AuInPd2 [P4mm] was studied in PBEsol, where its lowest zone-center optical phonon frequency (negative if imaginary) equals 94.14 cm-1.

YSc2AlN4 [R3m] was studied in PBEsol, where its lowest zone-center optical phonon frequency (negative if imaginary) equals 122.2 cm-1, its average lattice thermal conductivity at room temperature equals 8.807 W/(m K), its phonon thermal conductivity κph in the plane normal to c at room temperature equals 9.178 W/(m K), its c-axis phonon thermal conductivity κph at room temperature equals 8.066 W/(m K) and its direction-averaged lattice contribution to the thermal conductivity at room temperature with every element isotopically pure equals 8.809 W/(m K).